DFT results

When the 54 Zn atoms in amorphous ternary oxide containing indium and zinc in a mole ratio of 1 to 3 (non-defective cell, melt-quench realization 2) is calculated with DFT (r2SCAN) (remark: not checked against measurements; a learned potential made the glass), the initial-state σ(ΔEB) of Zn 1s across atoms is 0.25 eV, the lowest Zn 1s core-electron binding energy (CEBE) shift from the site average in the initial-state picture is -0.51 eV and the most positive initial-state Zn 1s chemical shift from the average binding energy of these zinc atoms is 0.69 eV. We ran RPBE on rescaled r²SCAN geometries on a free-standing 1.75 nm thick (0001) film of MoP (space group P-6m2) (11 atomic layers, both faces Mo-terminated, with 5.5 H atoms/nm² adsorbed in an ordered layer on the top face) (remark: this method missed its lab check on elements' work functions) and found that its mean work function φ (upper and lower surfaces) is 3.99 eV. We ran HSE06 + Boltzmann transport with a constant relaxation time on D019 Al₃Y (r2SCAN-relaxed structure) (remark: the same calculation in r2SCAN missed its lab check on Hall coefficients for a constant mean free path; so anisotropic that a polycrystal's value can lie far from the mean) and found that its low-field ordinary Hall constant at 295 K for a field applied along the a direction (positive if hole-like) is 4.15 ×10⁻¹⁰ m³/C, its 295 K low-field ordinary Hall coefficient (B along c, electrons negative, holes positive) is 2.10 ×10⁻¹⁰ m³/C and its ordinary Hall coefficient R0 in the weak-field limit at 295 K, averaged over directions (negative for electron-like carriers) is 3.47 ×10⁻¹⁰ m³/C. We ran DFT (LDA) on monoclinic (P21/c) ZrO2 with Sr on 6.25% of the cation sites and compensating vacancies on 3.12% of the O sites, with the dopants filling adjacent cation planes in turn, normal to the polar phase's c axis (stress-free, Zr30Sr2O62 cell) (remark: not checked against measurements) and found that its ⟨ε∞⟩ is 5.15. We ran ωB97X-D3(BJ) on gaseous Si(OMe)3⁺ (singlet, cation of: trimethoxosilicon) and found that its energy of zero-point vibrations is 3.550 eV. When Ga replacing Si in orthorhombic Si₂CN₄ (space group Aea2) is calculated with hybrid DFT (HSE06) (remark: the host's gap may be too narrow; not checked against measurements), the charge-state transition level (0/1−) referenced to the VBM is 0.62 eV and the charge-state transition level (0/1−) under the CBM is 5.19 eV. When wurtzite AlN alloyed with Ca and Zr at 16.7% and 16.7% of the cation sites, respectively ((0001) film, -3% biaxial strain, one Al₃₂Ca₈Zr₈N₄₈ SQS) is calculated with HSE06 on r²SCAN+rVV10 geometries (remark: this method missed its lab check), the calculated energy gap (counting any defect levels) is 2.71 eV. When the reaction RuO4 → RuO3* + O* on bare tetragonal W2N(001), of the β-Mo2N type (surface cell area 1.46 nm²) is calculated with RPBE//r²SCAN+rVV10 (remark: not checked against measurements; a structure isn't fully relaxed; its electronic state is in doubt; other bonds change too; the product is barely a minimum; the slab has a lower form), the adsorbed-product state energy with respect to the isolated reactants is -7.34 eV. We ran rev-vdW-DF2//r²SCAN+rVV10 on the removal of one surface atom as PtO2(g) on Pt(111) + 7.5 O/nm² (adsorbed on the bare surface) (0.80 nm² supercell) (remark: not checked against measurements; a rebuilt layer, which a real surface needn't reach; an upper bound) and found that its lowest removal energy found among the sites, with any ligands supplied by the surface is 4.11 eV. When an interstitial F atom in monoclinic InGaZnO₄ (space group P2/m) (Ga and Zn ordered in rows, charge +2, spin 3/2, about Cs symmetry, nucleus: O with 1 Ga at 1.90 Å and 2 Zn at 2.03 Å, with the most spin) is calculated with hybrid DFT (HSE06), the atomic p spin population ρp (PAW sphere) is 0.528 electrons. When HfCl4 adsorbed on a full inhibitor layer of butanal (bound by butanal → C4H7O* + H*; 3.8 per nm²), less one molecule per cell, on clean TiSi₂(001) with the C54 structure (surface cell area 1.57 nm²) is calculated with transition-state theory on optB88-vdW//r²SCAN+rVV10 (remark: not checked against measurements; the inhibitors move aside, over an unknown barrier; the slab has a lower form; with estimated vibrations), the activation energy of non-dissociative desorption at 250 °C (Arrhenius) is 1.65 eV, the log10[k_des,mol (s⁻¹)] at 150 °C is -2.0, the log10[k_des,mol (s⁻¹)] at 250 °C is 1.8 and the log10[k_des,mol (s⁻¹)] at 350 °C is 4.3. When the aqueous cleavage of the B-O bond of B(OH)2-OSi(OH)3 (a cluster model of borosilicate glass) by two HF (3 more waters included explicitly, 1 mol dm⁻³ etchant with its components already associated, proceeds associatively) is calculated with ωB97M-V/C-PCM//B3LYP-D4 (remark: this method missed its lab check; the change with temperature is unreliable), the log10 of the Eyring rate constant per bond (s⁻¹) at 80 °C and 1 M preassociated etchant is 3.7.